Simulation summary

Q: What does DD-PBE0 on HSE06 geometries give for a Sc dopant on a Si site complexed with a vanadium dopant on a Si site in 4H-SiC (P6_3mc) (4H polytype, charge +1, spin 1/2, on the quasi-cubic site of Si and the quasi-cubic site of Si, about C1 symmetry, nucleus: V with 4 C at 1.83 to 1.93 Å, part of the defect, 5.13 Å from the atom with the most spin)?
A: The integrated spin magnetization in the atom's Voronoi volume is -0.005 electrons.

Q: What does DD-PBE0 on HSE06 geometries give for the Sr-vacancy pair (Sr_Hf–V_O) in monoclinic HfO2 (P2_1/c) (charge +1, spin 1/2, on the O site with 3 Hf at a mean 2.08 Å, about C1 symmetry, nucleus: Hf with 7 O at 2.05 to 2.19 Å, 2.06 Å from the atom with the most spin) (remark: this charge is never the stable one)?
A: The integrated spin magnetization in the atom's Voronoi volume is -0.022 electrons.